Calculated properties

OH-terminated α-quartz SiO2(0001) (9.7 geminal silanols/nm²), etch step (*O)2SiF(OH) + HF(g) + H2O(g) → (*O)SiF2(OH) + *OH + H2O(g) (HF breaking the Si-O back bond, with H2O as the proton's relay), surface area of 1.44 nm² per cell / r2SCAN+rVV10 (remark: the saddle covers only a later part of the step) / silicon-fluorine distance in the transition-state geometry, for the bond that forms 1.68 Å / O-H distance at the transition state (a bond that the reaction forms, shorter of two) 0.96 Å / O-H distance at the transition state (a bond that the reaction forms, longer of two) 1.00 Å / F-H separation at the saddle point (bond broken in the reaction) 2.61 Å / O-H separation at the saddle point (bond broken in the reaction) 1.69 Å / Si-O separation at the saddle point (bond broken in the reaction) 2.00 Å
Si-Si scission by F⁻(aq) (Si model cluster: Si(SiH3)2F-SiH3), 3 added explicit waters, c(etchant) = 1 mol/L, along the associative path / r2SCAN-D4/SMD//B3LYP-D4 (remark: this method missed its lab check) / Δ‡G at 25 °C (greatest increase from the reactants or any preceding local minimum) 71.7 kJ mol⁻¹ / log10(k_Eyring/s⁻¹) per bond at 25 °C with 1 mol/L etchant 0.2
(Zn, O)-codoped Al0.75Sc0.25N in the layered hexagonal structure (buckling fixed at zero, 4.17% cation and 4.17% anion substitution, respectively), stress-free, Al34Sc12Zn2N46O2 SQS supercell, one configuration / HSE06 on r2SCAN+rVV10 geometries (remark: this method missed its lab check) / calculated Eg (counting any defect levels) 3.06 eV
non-crystalline InGaZnO4 formed by cooling at 270 kelvin per picosecond, In atom (bonded to 4 O and 1 H; to 6 O without the defect; 2.36 Å from the defect) at an O vacancy holding one H (charge +1; as H on metal; the missing O was bonded to 2 In, 1 Ga and 1 Zn; nearest metals Ga at 1.8 Å, Zn at 2.2 Å, In at 2.6 Å, In at 2.8 Å and Ga at 3.3 Å) / LAK on r2SCAN geometries (remark: such values missed their lab check, which had only other elements; a learned potential made the glass) / C_Q (e²qQ/h) of ¹¹⁵In -249 MHz
gaseous TiCpCl, name: chloro(cyclopentadienyl)titanium / B2GP-PLYP-D3(BJ)//ωB97X-D3(BJ) (remark: not checked against measurements) / vertical ionization energy 6.80 eV / adiabatic ionisation energy 6.72 eV / EA_vert 0.46 eV
single Ru atom on free-standing monolayer 1H-MoS2 with one S of the top layer substituted by O, landing site when arriving from above, periodic 81-atom sheet / HSE06+rVV10 on r2SCAN+rVV10 geometries / highest occupied eigenvalue aligned to the electrostatic vacuum potential on the atom's side -5.36 eV / LUMO energy relative to the vacuum level on the atom's side -4.12 eV
amorphous In-Ga-Zn-O (In:Ga:Zn = 3:1:2), O atom (bonded to 4 In; 3.84 Å from the defect) at interstitial H (charge -1; as H on metal; nearest metals Zn at 1.6 Å, Zn at 1.7 Å, Ga at 3.1 Å, In at 3.3 Å and In at 3.3 Å) / r2SCAN meta-GGA (remark: not checked against measurements; a learned potential made the glass; usually not the lowest form at this charge; without the cell's charged background, about 0.2 eV higher per unit of positive charge; with the core hole its sign may differ) / initial-state oxygen 1s core-electron binding energy minus its mean value in the film without defects -0.02 eV / ΔEB(O 1s, initial state) with respect to the same site in the defect-free cell -0.04 eV
gaseous Ph, name: phenyl radical / ωB97X-D3(BJ) / r_min(C–C bond) 1.371 Å / C-C bond length (max.) 1.397 Å / distance between bonded carbon and hydrogen atoms 1.084 Å